Crystal; Space group; System; Functional; Work function [eV]
(010)-oriented Gd₂Te₅ surface; Cmcm; -; r²SCAN+rVV10; 5.0
(130)-oriented Sc₃Ge₇ surface; Cmmm; -; r²SCAN+rVV10; 4.5
(311̄)-oriented Mg₃Au₆Zn surface; P2₁/m; -; DFT-r2SCAN; 4.4
(103)-oriented CaCo₂P₂ surface; I4/mmm; NM calculation; r²SCAN+rVV10; 3.8
(110)-oriented Fe₂TiGa surface; Fm3̄m; -; DFT-r2SCAN; 4.3
(001)-oriented PrNiSi₂ surface; Cmcm; NM calculation; DFT-r2SCAN; 3.9
(101̄)-oriented Ca₂CoRu₃B₄ surface; C2; NM calculation; DFT-r2SCAN; 4.3
(101̄0)-oriented SrCo₂Al₉ surface; P6/mmm; NM calculation; DFT-r2SCAN; 3.6